| Crystal | Symmetry | System | Method | Density of states within about 0.2 eV of the Fermi energy [states/eV per atom] | Orientationally averaged unscreened plasma frequency [eV] | Bare in-plane plasma frequency ω_p,ab [eV] | Drude plasma energy ħω_p along the c axis [eV] | Orientation-averaged ρλ product [10⁻¹⁶ Ω m²] | Product of resistivity and electron mean free path in the ab plane [10⁻¹⁶ Ω m²] |
|---|---|---|---|---|---|---|---|---|---|
| SrAgSn | No. 194 | lattice parameters set to BaAgSn values | PBEsol | 0.926 | 3.930 | 4.546 | 2.236 | 14.75 | 13.33 |